| compound | space group | system | functional | remark | result |
|---|---|---|---|---|---|
| Sc2ZrZn | P4/mmm, #123 | - | LDA (VWN) | - | electronic density of states near the Fermi level (within about 0.4 eV) 1.093 states/eV per atom |
| Ta9Zn2Pd25 | C2, #5 | far pair | HSE06 hybrid DFT | - | electronic density of states near the Fermi level (within about 0.4 eV) 0.312 states/eV per atom |
| Ta6FeIr | Pm-3, #200 | - | BEEF-vdW | - | electronic density of states near the Fermi level (within about 0.4 eV) 0.653 states/eV per atom |
| NbTi5Si6 | Immm, #71 | - | WC | - | electronic density of states near the Fermi level (within about 0.4 eV) 0.608 states/eV per atom |
| B2 TiRu | Pm-3m, #221 | niobium-for-ruthenium substitution, 25% Nb | DFT-LDA | - | electronic density of states near the Fermi level (within about 0.4 eV) 0.864 states/eV per atom |
| Zr5Ge3 | Fmmm, #69 | - | GAM | - | electronic density of states near the Fermi level (within about 0.4 eV) 0.894 states/eV per atom |
| Sr3InO | Pm-3m, #221 | - | HSEsol | doubtful: the cells may be in different spin or electronic states, so their differences needn't come from the stated change | electronic density of states near the Fermi level (within about 0.4 eV) 0.562 states/eV per atom |
| Cu2Bi5O12 | C2/m, #12 | neutral missing bismuth atom (site 2 of 3), 38-atom cell | HSE06 hybrid DFT | - | electronic density of states near the Fermi level (within about 0.4 eV) 0.057 states/eV per atom; DOS spin polarization near E_F 3.02 %; M_tot per cell 7 μ_B; highest spin moment of any atom 1.058 μ_B |
| Mg2VNi9 | P4/mmm | Ti substituting for V, 1 in 4 | r2SCAN meta-GGA | doubtful: the average over energy may be far from the value at the Fermi level itself, and can even change the other way | electronic density of states near the Fermi level (within about 0.4 eV) 0.666 states/eV per atom; DOS spin polarization near E_F -52.11 % |
| TaNb3Se8 | R3m, #160 | - | vdW-DF2 | doubtful: the cells may differ in a second way, such as a distortion that only some of them made, so their differences needn't come from the stated change | electronic density of states near the Fermi level (within about 0.4 eV) 0.699 states/eV per atom |
| UIrSi3 | I4mm, #107 | - | DFT (PBEsol) | - | electronic density of states near the Fermi level (within about 0.4 eV) 1.384 states/eV per atom; DOS spin polarization near E_F 65.84 %; highest spin moment of any atom 1.878 μ_B |
| ζ′-Au5Sn | - | - | DFT-LDA | - | electronic density of states near the Fermi level (within about 0.4 eV) 0.278 states/eV per atom |
| Ta4V9 | R-3m, #166 | chromium-for-vanadium substitution (6-fold site), 1 in 36 | HSE06 hybrid DFT | - | electronic density of states near the Fermi level (within about 0.4 eV) 0.728 states/eV per atom |
| CaNb2Ir2 | I4/mmm | - | HISS | - | electronic density of states near the Fermi level (within about 0.4 eV) 0.363 states/eV per atom |
| LaPt3Sn | P4mm, #99 | - | r2SCAN meta-GGA | - | electronic density of states near the Fermi level (within about 0.4 eV) 0.399 states/eV per atom |
| AuGa | Pnma, #62 | - | GAM | - | electronic density of states near the Fermi level (within about 0.4 eV) 0.275 states/eV per atom |
| fcc actinium | - | - | LDA (VWN) | - | electronic density of states near the Fermi level (within about 0.4 eV) 1.679 states/eV per atom |
| Y2CuNi3Ge4 | P-4m2 | neutral Ge vacancy (site 1 of 3), 30-atom cell | r2SCAN meta-GGA | - | electronic density of states near the Fermi level (within about 0.4 eV) 0.489 states/eV per atom |
| Ge3Si5C6 | P1, #1 | sulfur-for-carbon substitution (site 6 of 6), 1 in 12 | mBEEF | - | electronic density of states near the Fermi level (within about 0.4 eV) 0.131 states/eV per atom |
| Ti4ZnAl11 | P4mm, #99 | - | r2SCAN meta-GGA | - | electronic density of states near the Fermi level (within about 0.4 eV) 0.337 states/eV per atom |
| Ca2MnNi4As3 | P-4m2, #115 | neutral missing nickel atom (site 2 of 3), 30-atom cell | DFT-LDA | not the ground state | electronic density of states near the Fermi level (within about 0.4 eV) 0.640 states/eV per atom; DOS spin polarization near E_F 1.81 %; M_tot per cell 11.7 μ_B; highest spin moment of any atom 3.809 μ_B |
| Hf2TiNbSi8 | Pm, #6 | tantalum-for-hafnium substitution (site 1 of 2), 1 in 4 | r²SCAN+SOC | - | electronic density of states near the Fermi level (within about 0.4 eV) 0.358 states/eV per atom |
| AuInBi | P3m1 | - | r2SCAN meta-GGA | - | electronic density of states near the Fermi level (within about 0.4 eV) 0.381 states/eV per atom |
| MgMn2Rh3 | P4/mmm, #123 | - | r2SCAN meta-GGA | - | electronic density of states near the Fermi level (within about 0.4 eV) 0.800 states/eV per atom; DOS spin polarization near E_F 54.94 %; highest spin moment of any atom 3.770 μ_B |
| Ta6CoC3S6 | C2/m, #12 | - | HSE06 hybrid DFT | - | electronic density of states near the Fermi level (within about 0.4 eV) 0.200 states/eV per atom; DOS spin polarization near E_F -0.83 %; highest spin moment of any atom 1.865 μ_B |
| Sc2Co2Si | C2/m, #12 | neutral missing scandium atom, 35-atom cell | HSE06 hybrid DFT | - | electronic density of states near the Fermi level (within about 0.4 eV) 0.531 states/eV per atom |
| Zr4TiC5 | C2/m, #12 | scandium-for-zirconium substitution (site 1 of 2), 1 in 12 | HSE12s | - | electronic density of states near the Fermi level (within about 0.4 eV) 0.134 states/eV per atom |
| La4GaSn3 | Pmm2, #25 | zinc-for-gallium substitution, 1 in 4 | DFT (PBEsol) | - | electronic density of states near the Fermi level (within about 0.4 eV) 0.894 states/eV per atom |
| Ru2CuZn9 | P4/mmm, #123 | neutral copper on the zinc site (site 3 of 4), 48-atom cell | r²SCAN+SOC | - | electronic density of states near the Fermi level (within about 0.4 eV) 0.386 states/eV per atom |
| Mg15Y | P-6m2, #187 | copper-for-magnesium substitution (site 1 of 5), 1 in 45 | DFT (PBEsol) | - | electronic density of states near the Fermi level (within about 0.4 eV) 0.476 states/eV per atom |
| Hf3S3Se2Te | P3m1 | Sb substituting for Te, 1 in 4 | rMS-RPBEl | - | electronic density of states near the Fermi level (within about 0.4 eV) 0.175 states/eV per atom |
| Zr8CuNiGa2 | P422, #89 | - | WC | - | electronic density of states near the Fermi level (within about 0.4 eV) 1.272 states/eV per atom |